Calculated properties

Co8RuGe8Te7 in P1, #1 by r2SCANh => formation energy 0.06 eV per atom
Sc3AlO6 in R-3, #148 by r2SCAN+rVV10 => B_0 197 GPa
Ca7CuZn24O32 in P1, #1 by B3LYP => atomic volume 13.3 A^3/atom
digadolinium carbide in R-3m, #166 by r2SCAN+rVV10 => density ρ 7.81 g/cm^3, energy above the convex hull of competing phases -106 meV/atom, cohesive energy E_c 5.78 eV per atom, D(E_F) 0.37 per eV per atom
BaTa4O6 in P4/mmm, #123 by DFT-r2SCAN => shear modulus G 136 GPa, Young's modulus 338 GPa
RbCuO in I4/mmm, #139 by DFT-HSE06 => formation energy -0.98 eV per atom
8-manganese tetraphosphide in C2/c, #15 by DFT-r2SCAN => density ρ 4.12 g/cm^3, energy above the convex hull of competing phases -65 meV/atom, cohesive energy E_c 3.70 eV per atom [measured: density = 4.082 g/cm³ (monoclinic 8-layer (8L), 298 K, X-ray density)]
Mg3Ir4Sn in I4/mmm, #139 by DFT-r2SCAN => magnetic moment 0.00 μ_B/atom
Zr4BN3 in C2/m, #12 by DFT-r2SCAN => magnetic moment 0.00 μ_B/atom
AgAlSnS4 in I-4 by an optimally tuned hybrid (PBE-based) => tuned amount of Fock exchange in the short range 30.5 %, Wannier spread Ω of the orbital used for tuning 1.99 Å²
Nb5N6 in P6_3/mcm, #193, interstitial nitrogen by DFT-r2SCAN => binding energy E_b of one inserted N atom -3.43 eV, volume change on inserting one N atom 7.8 Å³, change in total magnetic moment of the cell on adding one N atom 0.00 μ_B
KCdAs in P4/nmm, #129, temperature: 300 by Boltzmann equation in r2SCAN+rVV10 => lattice thermal conductivity (κ_xx + κ_yy + κ_zz)/3 at 300 K (r2SCAN, BTE) 2.08 W m-1 K-1, worst-direction phonon thermal conductivity k_ph at 300 K (Boltzmann transport, r2SCAN) 1.31 W m-1 K-1, ratio of maximum to minimum directional lattice thermal conductivity at 300 K from the Boltzmann transport equation with the r2SCAN functional 1.88, mean fractional phonon linewidth at T = 300 K from r²SCAN Boltzmann transport calculations 2.77 %, off-diagonal fraction κ_OD/κ_L at 300 K (BTE, r2SCAN) 4.34 %
Nd3ErO6 in R-3, #148 by DFT-HSE06 (remark: 4f levels left out) => calculated electronic band gap 5.50 eV
Zr2Zn3Ga3 in Pmmm, #47 by DFT-r2SCAN => formation energy -0.51 eV per atom
Ta4BTe8 in Pbam, #55, chlorine at an interstitial site by r2SCAN+rVV10 => binding energy E_b of one inserted Cl atom 0.44 eV, volume change on inserting one Cl atom 59.8 Å³, change in total magnetic moment of the cell on adding one Cl atom 0.00 μ_B
Y2Ag3Cd3 in R3m, #160 by r2SCAN+rVV10 => formation energy -0.30 eV per atom
Nb5Se2S2 in C2/m by r2SCAN+rVV10 => elongation of the equilibrium morphology 1.36, flatness of the Wulff construction 1.04, area fraction of the dominant facet family in the Wulff shape 21 %, average surface energy of the equilibrium crystal shape 1.20 J/m^2, 5 nm particle formation energy -0.763 eV per atom, equilibrium morphology sphericity 0.91
PbLaSe3 in P2_1/c, #14 by r2SCAN+rVV10 => magnetic moment 0.00 μ_B/atom
Al10Sn2O19 in Cmc2_1, #36 by the study of doping limits (r2SCAN, against HSE06's band edges) => n-type doping limit below the conduction band minimum 2.05 eV, p-type pinning energy relative to the VBM 1.65 eV
TiNbC2 in R-3m, #166 by DFT-r2SCAN => shear modulus G 210 GPa, Young's modulus 507 GPa
BaCa2I6 in P-31m, #162 by r2SCAN+rVV10 => magnetic moment 0.00 μ_B/atom
CaAgIn4 in Cmcm, #63 by revTPSS => atomic volume 24.0 A^3/atom
BiPd2Te3 in P-3m1, #164 by DFT-r2SCAN => formation energy -0.32 eV per atom
Pb2ZrTiO6 in I4mm by DFT-r2SCAN => magnetic moment 0.00 μ_B/atom
Ag2GeSe2S in Cmc2_1, #36 by HSE06 with spin-orbit coupling where it matters, at 300 K => density of states effective mass of holes calculated with the HSE06 hybrid functional 1.27 m_e
Ca3Bi2Te6 in R-3m, #166 by vdW-DF-cx => magnetic moment 0.00 μ_B/atom
α-titanium(0001) surface in P6_3/mmc, #194 by DFT-r2SCAN => r2SCAN E_ads(NH3, molecular) -1.00 eV
Ba4TiN4 in P-1, neutral N vacancy, N-rich by DFT-r2SCAN => formation energy E_f 2.55 eV
MgAs2O4 in P4_2/mbc, #135 by DFT-r2SCAN => magnetic moment 0.00 μ_B/atom
PrMgRh in Pnma, #62 by DFT-r2SCAN (remark: 4f moments left out) => magnetic moment 0.00 μ_B/atom
Sn5SbTe4 in R-3m, #166 by r2SCAN+rVV10 => atomic volume 30.8 A^3/atom
Ag2MgGeO4 in I-4, #82 by HSE06 with spin-orbit coupling where it matters, over all directions => effective mass of electrons 0.34 m_e